Crystal & Symmetry & System & Functional & Result \\
\hline
(10$\bar{1}$0) Cu$_2$Ni$_7$ surface & P$\bar{6}$2m & 5.9 Å thin film & MACE-MPA-0 (machine-learned potential) & E$_{surf}$ 1.83 J m⁻² \\
Mn2CoAl2B2 & Cmmm & Ni substituting for Co, 1 in 5 & PBEsol & electronic DOS in a window of about ±0.4 eV centered on the Fermi energy 0.571 states/eV per atom; spin polarization around the Fermi energy 9.69 %; total spin magnetic moment of the cell 4.463 Bohr magnetons; highest spin magnetic moment among all atomic sites 0.380 Bohr magnetons \\
InAl2P2As & I-4m2 & - & PBEsol & incompressibility 75 GPa \\
(11$\bar{2}$0) CuNiSiSr surface & R3m & 4.0 Å thin film & r2SCAN & E$_{surf}$ 1.22 J m⁻² \\
Ag$_5$Mg$_6$Sn & Immm & - & HSE03 & electronic DOS in a window of about ±0.4 eV centered on the Fermi energy 0.242 states/eV per atom \\
Ru$_7$Ta$_3$Ti$_2$ & P$\bar{3}$m1 & - & PET-OMat-S (machine-learned potential) & stiffness matrix element C44 18.29 GPa; max. Γ phonon freq. (computed cell) 316.4 1/cm; ν$_{VRH}$ 0.414; longitudinal sound speed in the polycrystalline material 4.929 km s⁻¹; polycrystalline transverse sound velocity 1.885 km s⁻¹; Debye temperature (elastic) 253.4 K \\
CrNb$_4$Si$_3$ & - & film, in (101) orientation,, around 9 angstroms thick, outermost niobium swapped out for tantalum & HSE06 & WF 4.26 eV \\
(100) As$_2$BGa$_2$Sb surface & Imm2 & 5.8 Å thin film & PBEsol & calculated E$_g$^dir 0.399 eV \\